DFT results

| Compound | Case | Method | Remark | Result |
|---|---|---|---|---|
| bare W(110) | reaction MoCl5 → MoCl4* + Cl* at a full inhibitor layer of benzotriazole (bound by benzotriazole → C6H5N3*; 2.0 per nm²), less one molecule per cell,, 1.48 nm² cell | r2SCAN+rVV10 | - | reacting Mo–Cl bond distance at the saddle point 3.07 Å; reacting Mo–W bond distance at the saddle point 3.00 Å; reacting Cl–W bond distance at the saddle point 2.72 Å |
| bare Pt(111) surface | reaction MoCl5 → MoCl4* + Cl* at a full inhibitor layer of (dimethylamino)trimethylsilane (bound by SiMe3(NMe2) → SiC5H14N* + ½ H2; 1.8 per nm²), 1.67 nm² surface unit cell | r2SCAN+rVV10 | an unconfirmed saddle; the inhibitors move aside, over an unknown barrier | reacting Mo–Cl bond distance at the saddle point 3.26 Å; reacting Mo–Pt bond distance at the saddle point 3.81 Å; reacting Cl–Pt bond distance at the saddle point 3.17 Å |